First-principles data

We ran HISS on La₆CoTe₂ (space group P31m, #157) and found that its density of electronic states g(E) within roughly 0.4 eV on either side of the Fermi level is 0.819 states/eV per atom. We ran hybrid DFT (HSE06) on Mo₂W₃Al (space group Cm, #8) and found that its calculated band gap is 0.00 eV. When a neutral Zn-on-Cr antisite in MnZnCr4S8 (space group F-43m) (28-atom cell) is calculated with DFT (r2SCAN), the mean radial displacement of the defect's first coordination shell (positive outward) is 0.069 Å and the greatest distance moved by any host atom is 0.086 Å. We ran PET-OMat-S (machine-learned potential) on a neutral palladium-on-germanium antisite (PdGe) in Pd₄Ge (space group Cmmm, #65) (30-atom host supercell, Ge-rich regime) and found that its E_f is 3.45 eV. We ran DFT-PBEsol on a (010)-oriented surface of AgCdInSe₃ (space group Cm, #8) (t_film = 8.5 Å) and found that its surface energy γ is 0.31 J/m^2. When Co substituting for Al in chalcopyrite AgAlSe2 (space group I-42d) (6.25% Co) is calculated with DFT (r2SCAN), the a is 5.992 Å, the cell length c is 10.94 Å, the average bond length at the dopant site (4 nearest neighbors) is 2.361 Å and the relative variation of the volume per atom is -0.264 %. We ran HLE17 on Ta₄CN (space group C2/m, #12) and found that its density of electronic states g(E) within roughly 0.4 eV on either side of the Fermi level is 0.409 states/eV per atom. We ran DFT (r2SCAN) on a neutral N vacancy (next to 5 Ti and 1 V) in Ti5VC3N3 (space group Pm) (24-atom cell) and found that its density of electronic states g(E) within roughly 0.4 eV on either side of the Fermi level is 0.356 states/eV per atom. When a neutral scandium vacancy (VSc) (site 1 of 2) in Sc₂H₂ClBr₃ (space group P3m1, #156) (32-atom supercell) is calculated with HSE06+D3 (remark: doubtful: the result may have an error that comes from the set-up or the analysis), the mean radial displacement of the defect's first coordination shell (positive outward) is -0.540 Å. When an indium dopant on a germanium site (InGe) (site 1 of 3) in a sheet of Ge₄SSe₃ (1-in-16 replacement) is calculated with hybrid DFT (HSE06) (remark: doubtful: the k-mesh, or the interpolation on it, may be too coarse), the calculated largest energy gap near the Fermi level is 0.338 eV, the total magnetic moment per cell is 1 μ_B and the max. atomic spin moment m_s is 0.235 μ_B. We ran DFT (LDA) on a zirconium dopant on an indium site (ZrIn) in delafossite silver indium oxide (space group R3̄m, #166) (1-in-7 replacement) (remark: doubtful: it includes the strain energy of another functional's geometry) and found that its substitution energy is -4.20 eV. When a (101̄0)-oriented surface of Au₅Cu (space group P6̄2m, #189) (t_film = 12.7 Å) is calculated with DFT-PBEsol, the density of electronic states g(E) within roughly 0.2 eV on either side of the Fermi level is 0.274 states/eV per atom.